| Crystal | Symmetry | Functional | Result |
|---|---|---|---|
| Y6BiP2Se3 | C2/m | r2SCAN+rVV10 | plasma frequency 3.09 eV; rms Fermi velocity 5.38 ×10⁵ m/s; resistivity times mean free path 29.7 ×10⁻¹⁶ Ω m²; lowest plasma frequency 2.39 eV; highest plasma frequency 3.58 eV; resistivity times mean free path along best axis 22.9 ×10⁻¹⁶ Ω m² |
| Mg2AuGa | Fm-3m | r2SCAN | plasma frequency 9.13 eV; rms Fermi velocity 13.5 ×10⁵ m/s; resistivity times mean free path 8.27 ×10⁻¹⁶ Ω m² |
| RhAuBi2 | P-3m1 | r2SCAN | plasma frequency 5.89 eV; rms Fermi velocity 7.40 ×10⁵ m/s; resistivity times mean free path 11.0 ×10⁻¹⁶ Ω m²; lowest plasma frequency 4.61 eV; highest plasma frequency 6.44 eV; resistivity times mean free path along best axis 9.29 ×10⁻¹⁶ Ω m² |
| YAu4Ge2 | Cmmm | r2SCAN | plasma frequency 5.75 eV; rms Fermi velocity 9.64 ×10⁵ m/s; resistivity times mean free path 14.7 ×10⁻¹⁶ Ω m²; lowest plasma frequency 5.57 eV; highest plasma frequency 5.98 eV; resistivity times mean free path along best axis 13.5 ×10⁻¹⁶ Ω m² |
| VW4Mo4 | Fmmm | r2SCAN | plasma frequency 6.99 eV; rms Fermi velocity 8.19 ×10⁵ m/s; resistivity times mean free path 8.67 ×10⁻¹⁶ Ω m²; lowest plasma frequency 6.79 eV; highest plasma frequency 7.13 eV; resistivity times mean free path along best axis 8.17 ×10⁻¹⁶ Ω m² |
| HfTaSe4 | P2/m | r2SCAN+rVV10 | plasma frequency 3.46 eV; rms Fermi velocity 5.73 ×10⁵ m/s; resistivity times mean free path 24.1 ×10⁻¹⁶ Ω m²; lowest plasma frequency 1.18 eV; highest plasma frequency 4.44 eV; resistivity times mean free path along best axis 15.2 ×10⁻¹⁶ Ω m² |
| SrLaSn2 | P4/mmm | r2SCAN | plasma frequency 4.89 eV; rms Fermi velocity 7.34 ×10⁵ m/s; resistivity times mean free path 16.3 ×10⁻¹⁶ Ω m²; lowest plasma frequency 3.34 eV; highest plasma frequency 5.51 eV; resistivity times mean free path along best axis 13.4 ×10⁻¹⁶ Ω m² |
| BaCu2Al9 | I4_1/amd | r2SCAN | plasma frequency 4.43 eV; rms Fermi velocity 6.24 ×10⁵ m/s; resistivity times mean free path 16.9 ×10⁻¹⁶ Ω m²; lowest plasma frequency 3.92 eV; highest plasma frequency 5.31 eV; resistivity times mean free path along best axis 12.5 ×10⁻¹⁶ Ω m² |